First-principles data

1. gaseous VO2F⁺, doublet, cation of: fluorodioxovanadium: ωB97X-D3(BJ) length of the shortest bond between central V and ligand O 1.534 Å, maximum centre-to-ligand V–O distance 1.680 Å, vanadium–fluorine distance 1.684 Å, smallest fluorine–vanadium–oxygen angle 112 deg, widest F–V–O angle 114 deg, bond angle ∠(O–V–O) 99 deg
2. gaseous V(OH)4: PBE0-D3(BJ) shortest V-O bond length (center to ligand) 1.768 Å, longest vanadium-oxygen distance from centre to ligand 1.780 Å, intrinsic atomic orbital charge on the central V 1.57 e, atoms-in-molecules (AIM) charge of the central V atom 2.20 e
3. gaseous V(OH)3, name: trihydroxovanadium: ωB97X-D3(BJ) length of the shortest bond between central V and ligand O 1.782 Å, maximum centre-to-ligand V–O distance 1.802 Å, smallest angle between two V–O bonds at the same V atom 115 deg, maximum O–V–O valence angle 122 deg
4. gaseous VO(OH)2⁺, singlet, cation of: dihydroxooxovanadium: ωB97X-D3(BJ) length of the shortest bond between central V and ligand O 1.521 Å, maximum centre-to-ligand V–O distance 1.704 Å, smallest angle between two V–O bonds at the same V atom 112 deg, maximum O–V–O valence angle 114 deg